First-principles data

r2SCAN+rVV10 predicts that the reaction Si-N + HCl → Si-Cl + H-N of one molecule with one Si-N bond in amorphous SiOCN with 11% H (modelled as Si40O40N18C10H14) (at one 1.81 Å bond picked as typical, with the attacked Si bonded to 2 O and 2 N, and the leaving N to 3 Si at angles of 106° and 127° to the bond) (remark: this method missed its lab check on reaction energies; the glass is a bond-switching model) has a free energy of reaction (each gas at 1 bar, 25 °C) of 1.45 eV, a free energy of reaction (each gas at 1 bar, 400 °C) of 2.06 eV and a free energy of reaction (each gas at 1 bar, 900 °C) of 2.84 eV. r2SCAN+rVV10 predicts that the reaction Si-H + H2S → Si-SH + H2 of one molecule with one Si-H bond in a-SiCN:H (39 at.% H, Si36N22C28H54) (at one 1.5 Å bond picked for a low product, with the attacked Si bonded to 1 H, 1 N and 2 C, and the leaving H to 1 Si) (remark: this method missed its lab check on reaction energies; the glass is a bond-switching model) has a free energy of reaction (each gas at 1 bar, with the by-product removed to the gas, 25 °C) of -0.76 eV, a free energy of reaction (each gas at 1 bar, with the by-product removed to the gas, 400 °C) of -0.63 eV and a free energy of reaction (each gas at 1 bar, with the by-product removed to the gas, 900 °C) of -0.51 eV. r2SCAN+rVV10 predicts that the reaction P=O + NH3 → P(NH2)-OH of one molecule with one P=O bond in phosphosilicate glass with one P to eight Si (modelled as Si32P4O74) (at one 1.45 Å bond picked for a low transition state, with the attacked P bonded to 4 O, and the double bond's O to 1 P) (remark: this method missed its lab check on reaction energies; the glass is a bond-switching model) has a free energy of reaction (each gas at 1 bar, 25 °C) of 0.93 eV, a free energy of reaction (each gas at 1 bar, 400 °C) of 1.55 eV and a free energy of reaction (each gas at 1 bar, 900 °C) of 2.33 eV. r2SCAN+rVV10 gives the reaction Si-O + HCl → Si-Cl + H-O of one molecule with one Si-O bond in organosilicate glass (SiCOH) with one methyl group to three Si (modelled as Si30C10O55H30) (at one 1.63 Å bond picked as typical, with the attacked Si bonded to 3 O and 1 C, and the leaving O to 2 Si at an angle of 144° to the bond) (remark: this method missed its lab check on reaction energies; the glass is a bond-switching model) a free energy of reaction (each gas at 1 bar, 25 °C) of 1.65 eV, a free energy of reaction (each gas at 1 bar, 400 °C) of 2.21 eV and a free energy of reaction (each gas at 1 bar, 900 °C) of 2.93 eV. r2SCAN+rVV10 predicts that the reaction Si-O + NH3 → Si-NH2 + H-O of one molecule with one Si-O bond in porous carbon-doped oxide (SiCOH) with a methyl-to-silicon ratio of 2:3 (Si27C18O45H54 supercell) (local geometry of one 1.63 Å bond selected for low product-state energy: target Si linked to 3 O and 1 C, outgoing O to 2 Si with a bridging angle of 138°) (remark: this method missed its lab check on reaction energies; the glass is a bond-switching model) has a free energy of reaction (each gas at 1 bar, 25 °C) of 0.68 eV, a free energy of reaction (each gas at 1 bar, 400 °C) of 1.27 eV and a free energy of reaction (each gas at 1 bar, 900 °C) of 2.00 eV. r2SCAN+rVV10 gives the reaction B-O + H2O → B-OH + H-O of one molecule with one B-O bond in borophosphosilicate glass with three B and two P to 14 Si (modelled as Si28B6P4O75) (at one 1.36 Å bond picked for a low transition state, with the attacked B bonded to 3 O, and the leaving O to 1 B and 1 Si at an angle of 160° to the bond) (remark: this method missed its lab check on reaction energies; the glass is a bond-switching model) a free energy of reaction (each gas at 1 bar, 25 °C) of -0.18 eV, a free energy of reaction (each gas at 1 bar, 400 °C) of 0.44 eV and a free energy of reaction (each gas at 1 bar, 900 °C) of 1.24 eV. r2SCAN+rVV10 gives the reaction Si-O + H2 → Si-H + H-O of one molecule with one Si-O bond in organosilicate glass (SiCOH) with CH2 as a quarter of its bridges (modelled as Si32C16O48H32) (at one 1.62 Å bond picked for a low product, with the attacked Si bonded to 4 O, and the leaving O to 2 Si at an angle of 162° to the bond) (remark: this method missed its lab check on reaction energies; the glass is a bond-switching model) a free energy of reaction (each gas at 1 bar, 25 °C) of 1.37 eV, a free energy of reaction (each gas at 1 bar, 400 °C) of 1.85 eV and a free energy of reaction (each gas at 1 bar, 900 °C) of 2.49 eV. r2SCAN+rVV10 predicts that the reaction Si-Si + HF → Si-F + H-Si of one molecule with one Si-Si bond in amorphous hydrogenated silicon carbide (a-SiC:H) containing 42 at.% hydrogen (Si40C44H60 model) (for one 2.21 Å bond taken as typical, with Si (coordinated to 3 C and 1 Si, at 88°, 100° and 115° to the bond) displaced from the attacked Si (coordinated to 1 H, 2 C and 1 Si)) (remark: this method missed its lab check on reaction energies; the glass is a bond-switching model; other bonds change too; the attacked bond doesn't fully break) has a free energy of reaction (each gas at 1 bar, 25 °C) of 0.38 eV, a free energy of reaction (each gas at 1 bar, 400 °C) of 0.97 eV and a free energy of reaction (each gas at 1 bar, 900 °C) of 1.74 eV. r2SCAN+rVV10 gives the reaction Si-H + H2S → Si-SH + H2 of one molecule with one Si-H bond in a-SiN:H with 20 at.% H (Si44N62H26 model) (a single 1.47 Å bond taken as typical, Si under attack has 1 Si–H and 3 Si–N bonds, leaving H is bonded to 1 Si) (remark: this method missed its lab check on reaction energies; the glass is a bond-switching model) a free energy of reaction (each gas at 1 bar, with the by-product removed to the gas, 25 °C) of -0.06 eV, a free energy of reaction (each gas at 1 bar, with the by-product removed to the gas, 400 °C) of 0.06 eV and a free energy of reaction (each gas at 1 bar, with the by-product removed to the gas, 900 °C) of 0.18 eV. r2SCAN+rVV10 gives the reaction In-O + HF → In-F + H-O of one molecule with one In-O bond in In2O3 glass (at one representative 2.3 Å In–O bond, attacked In coordinated by 7 O, leaving O by 4 In at 99°, 107° and 121° to that bond) (remark: this method missed its lab check on reaction energies; a learned potential made the glass; other bonds change too; the search is unsure in glasses with a metal; the molecule falls apart with no barrier) a free energy of reaction (each gas at 1 bar, 25 °C) of 0.22 eV, a free energy of reaction (each gas at 1 bar, 400 °C) of 0.78 eV and a free energy of reaction (each gas at 1 bar, 900 °C) of 1.50 eV. r2SCAN+rVV10 gives the reaction Si-O + H2 → Si-H + H-O of one molecule with one Si-O bond in OSG (SiCOH) with one methyl group per Si atom (modeled as Si22C22O33H66) (for one representative 1.63 Å Si–O bond, attacked Si coordinated by 3 O and 1 C, leaving O by 2 Si, Si–O–Si angle 133°) (remark: this method missed its lab check on reaction energies; the glass is a bond-switching model) a free energy of reaction (each gas at 1 bar, 25 °C) of 1.74 eV, a free energy of reaction (each gas at 1 bar, 400 °C) of 2.21 eV and a free energy of reaction (each gas at 1 bar, 900 °C) of 2.82 eV. r2SCAN+rVV10 gives the reaction B-C + NH3 → B-NH2 + H-C of one molecule with one B-C bond in amorphous SiBCN containing 8 atomic percent hydrogen (modeled as Si28B24N54C8H10) (at one 1.57 Å bond taken as typical, where the attacked boron bonds to 2 N and 1 C and the departing carbon to 2 B and 2 Si, making angles of 108°, 113° and 114° with the bond) (remark: this method missed its lab check on reaction energies; the glass is a bond-switching model; this glass's gap and easiest reactions may be those of defects) a free energy of reaction (each gas at 1 bar, 25 °C) of 0.71 eV, a free energy of reaction (each gas at 1 bar, 400 °C) of 1.35 eV and a free energy of reaction (each gas at 1 bar, 900 °C) of 2.17 eV. r2SCAN+rVV10 gives the reaction Si-N + NH3 → Si-NH2 + H-N of one molecule with one Si-N bond in Si4O5N2 glass (cleavage of one 1.81 Å bond selected for a low-lying TS, attacked Si coordinated to 2 O and 2 N, departing N to 3 Si at 86° and 150° relative to the cleaved bond) (remark: this method missed its lab check on reaction energies; a learned potential made the glass) a free energy of reaction (each gas at 1 bar, 25 °C) of 0.15 eV, a free energy of reaction (each gas at 1 bar, 400 °C) of 0.76 eV and a free energy of reaction (each gas at 1 bar, 900 °C) of 1.52 eV. r2SCAN+rVV10 predicts that the reaction Si-O + NH3 → Si-NH2 + H-O of one molecule with one Si-O bond in amorphous SiO2 of ordinary density, built by bond switching (at one 1.63 Å bond picked for a low transition state, with the attacked Si bonded to 4 O, and the leaving O to 2 Si at an angle of 131° to the bond) (remark: this method missed its lab check on reaction energies; the glass is a bond-switching model) has a free energy of reaction (each gas at 1 bar, 25 °C) of 0.41 eV, a free energy of reaction (each gas at 1 bar, 400 °C) of 0.99 eV and a free energy of reaction (each gas at 1 bar, 900 °C) of 1.71 eV. r2SCAN+rVV10 gives the reaction Al-O + H2S → Al-SH + H-O of one molecule with one Al-O bond in Al2O3 glass (attack at the Al of one AlO5 unit, 1.77 Å bond taken as typical, leaving O shared by 3 Al at 127° and 130° to this bond) (remark: this method missed its lab check on reaction energies; a learned potential made the glass; other bonds change too; the search is unsure in glasses with a metal; the molecule falls apart with no barrier; the attacked bond doesn't fully break; includes a lasting rearrangement of the glass) a free energy of reaction (each gas at 1 bar, 25 °C) of 4.26 eV, a free energy of reaction (each gas at 1 bar, 400 °C) of 4.92 eV and a free energy of reaction (each gas at 1 bar, 900 °C) of 5.75 eV. r2SCAN+rVV10 gives the reaction Si-N + H2O → Si-OH + H-N of one molecule with one Si-N bond in Si52N56H16 supercell representing Si-rich amorphous SiN:H with 13 at% H (single representative site, d(Si–N) = 1.75 Å, attacked Si coordination: 1 H + 3 N, leaving N coordination: 3 Si, ∠Si–N–Si = 108° and 125° to the breaking bond) (remark: this method missed its lab check on reaction energies; the glass is a bond-switching model; the attacked bond doesn't fully break) a free energy of reaction (each gas at 1 bar, 25 °C) of 1.50 eV, a free energy of reaction (each gas at 1 bar, 400 °C) of 2.14 eV and a free energy of reaction (each gas at 1 bar, 900 °C) of 2.95 eV. r2SCAN+rVV10 gives the reaction Si-O + H2O → Si-OH + H-O of one molecule with one Si-O bond in fluorosilicate glass (SiOF) with 7% F (modelled as Si36F8O68) (at one 1.63 Å bond picked for a low transition state and for a low product, with the attacked Si bonded to 4 O, and the leaving O to 2 Si at an angle of 123° to the bond) (remark: this method missed its lab check on reaction energies; the glass is a bond-switching model) a free energy of reaction (each gas at 1 bar, 25 °C) of 0.10 eV, a free energy of reaction (each gas at 1 bar, 400 °C) of 0.71 eV and a free energy of reaction (each gas at 1 bar, 900 °C) of 1.49 eV.